UAl3 in Pm-3m
functional: optB86b-vdW
spin moment at the U site: 2.04 Bohr magnetons

UAs<sub>2</sub> in P4/nmm, tetragonal
functional: DFT (PBE)
spin moment at the U site: 1.46 Bohr magnetons
lab value: ordered moment 1.61 μB (for U, neutron diffraction)

U<sub>3</sub>Si in I4/mcm, tetragonal
functional: r2SCANh
spin moment at the U site: 1.21 Bohr magnetons